DFT results

[r2SCAN] LiCuO2 (C2/m): weight fraction released as O2 in the first step = 5.2 %
[r2SCAN] MgSn2O5 (Cmcm): weight fraction released as O2 in the first step = 14.0 %